Simulation summary

| Compound | Symmetry | Case | Theory | Result |
|---|---|---|---|---|
| copper tin telluride CuSn$_2$Te$_3$ | Immm, no. 71 | +3.6% uniaxial strain along [100] | r2SCAN meta-GGA | largest Sn–ligand distance in the first coordination shell 3.141 angstrom; average lateral strain -1.155 % |
| SnZrS$_2$Se$_2$ | Cm, no. 8 | +3% biaxial strain in the (010) plane | r2SCAN meta-GGA | largest Sn–ligand distance in the first coordination shell 2.793 angstrom; relative change in the (010) interplanar spacing -1.483 % |
| SnGeSeTe | Pmmm, no. 47 | - | r2SCAN meta-GGA | largest Sn–ligand distance in the first coordination shell 3.009 angstrom |
| Pb$_2$CSn | Ama2, no. 40 | +0.5% biaxial strain in the (001) plane | r2SCAN meta-GGA | largest Sn–ligand distance in the first coordination shell 2.142 angstrom; relative change in the (001) interplanar spacing -0.173 % |